DFT results

Crystal, Case, Method, Remark, Result
a-Al2O3 (7.2 OH/nm²), "F atom (bonded to C, and to Al of the surface) of intact adsorbed CH2F2, θ = 0.90 nm⁻²", r²SCAN+rVV10, "one small patch, and a learned potential made the glass; the surface is metastable, as it has a lower form", F-C bond distance 1.41 Å; F(adsorbate)-Al(surface) bond distance 2.16 Å; height relative to the topmost heavy atom of the surface before adsorption 0.0 Å
"HfO2(-111) (monoclinic, hydroxylated, 2.3 terminal OH nm⁻² + 2.3 bridging OH nm⁻²)", "F atom (bonded to C; one of 6 alike) of intact adsorbed octafluorocyclobutane, θ = 0.76 nm⁻²", r²SCAN+rVV10, -, F-C bond distance 1.34 Å; height relative to the topmost heavy atom of the surface before adsorption 4.0 Å